With r2SCAN+rVV10, we obtain for ZrSi3O8 (Cmmm) a G_VRH of 163.7 GPa, an aggregate Young's modulus Y (VRH) of 410.6 GPa, a ν_VRH of 0.255, a longitudinal wave speed c_L in a polycrystal of 10.30 km/s and a shear sound speed (polycrystalline) of 5.910 km/s. Calculations on IrPtNi2Si4 (Pm, no. 6) with PET-OMat-S (machine-learned potential) yield a G_VRH of 84.05 GPa, an aggregate Young's modulus Y (VRH) of 217.9 GPa, a ν_VRH of 0.296, a longitudinal wave speed c_L in a polycrystal of 5.537 km/s, a shear sound speed (polycrystalline) of 2.980 km/s and a Θ_D (elastic) of 415.6 K. Calculations on CoPdNi2 (R3m) with EAM (force field) yield a G_VRH of 60.04 GPa, an aggregate Young's modulus Y (VRH) of 160.2 GPa, an elastic stiffness c11 of 259.6 GPa, an elastic stiffness c12 of 119.9 GPa, an elastic stiffness c13 of 102.8 GPa and an elastic stiffness c33 of 279.1 GPa. Calculations on Ba5Si3 (I4/mcm, no. 140) with MACE-MPA-0 (machine-learned potential) yield a G_VRH of 12.30 GPa, an aggregate Young's modulus Y (VRH) of 32.10 GPa, an elastic stiffness c11 of 44.92 GPa, an elastic stiffness c12 of 20.14 GPa, an elastic stiffness c13 of 20.74 GPa and an elastic stiffness c33 of 35.16 GPa. With SevenNet-0 (machine-learned potential), we obtain for Rb4AsF (R-3m, no. 166) a G_VRH of 4.93 GPa, an aggregate Young's modulus Y (VRH) of 13.55 GPa, an elastic stiffness c11 of 21.92 GPa, an elastic stiffness c12 of 16.36 GPa, an elastic stiffness c13 of 13.22 GPa and an elastic stiffness c33 of 34.23 GPa. With MACE-MPA-0 (machine-learned potential), we obtain for LiAgTa2O6 (R3, no. 146) a G_VRH of 64.77 GPa, an aggregate Young's modulus Y (VRH) of 163.0 GPa, an elastic stiffness c11 of 208.7 GPa, an elastic stiffness c12 of 61.08 GPa, an elastic stiffness c13 of 68.94 GPa and an elastic stiffness c33 of 197.0 GPa. Calculations on YAlN2 (P4/mmm, no. 123) with PET-MAD-S 1.6+D3(BJ) (machine-learned potential) yield a G_VRH of 144.3 GPa, an aggregate Young's modulus Y (VRH) of 342.2 GPa, an elastic stiffness c11 of 378.7 GPa, an elastic stiffness c12 of 74.48 GPa, an elastic stiffness c13 of 88.16 GPa and an elastic stiffness c33 of 374.1 GPa. Calculations on ordered InP0.5As0.5 (F-43m, no. 216) with MACE-MPA-0 (machine-learned potential) yield a G_VRH of 24.12 GPa, an aggregate Young's modulus Y (VRH) of 63.85 GPa, a frequency of the highest optical mode at Γ in the computed cell of 308.1 cm^-1, a ΔE vs. R3m order of 0.263 meV/atom, a ν_VRH of 0.324 and an empirical-model Hv of 3.642 GPa.